DFT results

GGA-PBEsol predicts that a FrCrSe2(11-20) slab [#166] (7.7 Å film) has a γ_surf of 0.36 J/m².